Computed values

Fe8Si (101) in I4/mmm, #139, 6.2 Å slab by HISS -> DOS near EF (about ±0.2 eV) 0.232 states/eV per atom, spin polarization around the Fermi energy -17.42 %, highest spin magnetic moment among all atomic sites 3.212 μB
Cu3Si in Pm-3m by r2SCAN+rVV10 -> DOS near EF (about ±0.2 eV) 0.265 states/eV per atom, average vF 10.41 10⁵ m/s
Zn4AgLa5, (110)-oriented slab, with a thickness of about 8 Å by PBEsol -> DOS near EF (about ±0.2 eV) 0.996 states/eV per atom
BaPdInSn2, (100) film, about 10 Å thick (on the ordered crystal's own axes), with Ga for the outermost In by r2SCAN -> DOS near EF (about ±0.2 eV) 0.574 states/eV per atom
FeCo3Ga2 in P4/mmm, (101) surface, 10.8 Å film by r2SCAN -> DOS near EF (about ±0.2 eV) 0.430 states/eV per atom, highest spin magnetic moment among all atomic sites 3.169 μB
Au4CuGa in Cmmm, (010) surface, 21.7 Å film by r2SCAN (remark: doubtful) -> DOS near EF (about ±0.2 eV) 0.250 states/eV per atom
Ca5Zn4Ge, (110) film, about 10 Å thick (on the ordered crystal's own axes), with Sr for the outermost Ca by PBEsol -> DOS near EF (about ±0.2 eV) 0.815 states/eV per atom
BiRhCa (001) in Pnma, #62, 15.9 Å slab by r2SCAN (remark: doubtful: the cells may differ in a second way, such as a distortion that only some of them made, so their differences needn't come from the stated change) -> DOS near EF (about ±0.2 eV) 0.561 states/eV per atom
Ni2PdFe2Mn (110) in P4mm, #99, 3.7 Å slab by HSE06 -> DOS near EF (about ±0.2 eV) 0.234 states/eV per atom, highest spin magnetic moment among all atomic sites 4.312 μB
fluorite-type In2Pt by LDA -> DOS near EF (about ±0.2 eV) 0.381 states/eV per atom, average vF 11.33 10⁵ m/s
gold (0001) in R-3m, #166, 4.8 Å slab by PBEsol -> DOS near EF (about ±0.2 eV) 0.310 states/eV per atom
Pd3S (100) in Cmcm, #63, 7.3 Å slab by PBEsol -> DOS near EF (about ±0.2 eV) 0.497 states/eV per atom
Ca5Sr3 in R-3m, #166 by optB88-vdW -> DOS near EF (about ±0.2 eV) 1.203 states/eV per atom
ReZrSe4 in C2/m, #12, atomically thin sheet, 1-layer-thick film by rVV10 (remark: doubtful: the cells may differ in a second way, such as a distortion that only some of them made, so their differences needn't come from the stated change) -> DOS near EF (about ±0.2 eV) 0.557 states/eV per atom
LuHCl in R-3m, #166, atomically thin sheet, 2 monolayers by vdW-DF-cx -> DOS near EF (about ±0.2 eV) 0.150 states/eV per atom
tantalum diarsenide (001) in I4/mmm, #139, 8.5 Å slab by PBEsol -> DOS near EF (about ±0.2 eV) 0.512 states/eV per atom
Rh3V2 (110) in Immm, #71, 4.3 Å slab by PBEsol -> DOS near EF (about ±0.2 eV) 1.112 states/eV per atom
SnBa3N (11-20) in P6_3/mmc, #194, 11.3 Å slab by rev-vdW-DF2 -> DOS near EF (about ±0.2 eV) 0.817 states/eV per atom
Sn3AsTe2, (110) film, about 12 Å thick (on the ordered crystal's own axes) by PBEsol (remark: doubtful) -> DOS near EF (about ±0.2 eV) 0.446 states/eV per atom
SnIn (110) in I4_1/amd, #141, 3.4 Å slab by LDA (remark: doubtful) -> DOS near EF (about ±0.2 eV) 0.648 states/eV per atom
SnInY (11-20) in P3m1, #156, 11.4 Å slab by r2SCAN -> DOS near EF (about ±0.2 eV) 0.592 states/eV per atom
trinickel aluminide (001) in Pmmn, #59, 8.6 Å slab by SCAN+rVV10 -> DOS near EF (about ±0.2 eV) 1.210 states/eV per atom
Ag5Pt3 (110) in P4/mmm, #123, 7.9 Å slab by PBEsol -> DOS near EF (about ±0.2 eV) 0.688 states/eV per atom
Y3AsS2 in P-3m1, (10-10) surface, 3.4 Å film by r2SCAN+rVV10 (remark: doubtful) -> DOS near EF (about ±0.2 eV) 0.096 states/eV per atom
beta-wolfram by GAM (remark: doubtful) -> DOS near EF (about ±0.2 eV) 0.294 states/eV per atom
Ga2CuPdBa (110) in P4/nmm, #129, 10.9 Å slab by r2SCAN+SOC -> DOS near EF (about ±0.2 eV) 0.500 states/eV per atom
ZrSnTe4 in P2/m, sheet, 2 layers by r2SCAN+D3(BJ) (remark: doubtful: the cells may differ in a second way, such as a distortion that only some of them made, so their differences needn't come from the stated change) -> DOS near EF (about ±0.2 eV) 0.259 states/eV per atom
InAgPdHf (110) in F-43m, #216, 7.0 Å slab by r2SCAN (remark: doubtful) -> DOS near EF (about ±0.2 eV) 0.717 states/eV per atom
In5Au3Sb in Imm2, #44 by WC -> DOS near EF (about ±0.2 eV) 0.329 states/eV per atom
InHf4C2As in P-6m2, #187 by r2SCAN -> DOS near EF (about ±0.2 eV) 0.364 states/eV per atom
Pt5Ta (010) in Cmmm, #65, 17.7 Å slab by PBEsol -> DOS near EF (about ±0.2 eV) 0.713 states/eV per atom
CuNi (100) in Pnma, #62, 7.0 Å slab by HSEsol -> DOS near EF (about ±0.2 eV) 0.240 states/eV per atom, spin polarization around the Fermi energy 0.51 %, highest spin magnetic moment among all atomic sites 0.973 μB